DFT results

[r²SCAN] La3In5O12 (Ia-3d): n(In 5p) per atom summed over filled states = 0.7, normalized first moment of the occupied In 5p projected density of states about the VBM = -2.30 eV, n(O 2p) per atom summed over filled states = 4.9, normalized first moment of the occupied O 2p projected density of states about the VBM = -1.42 eV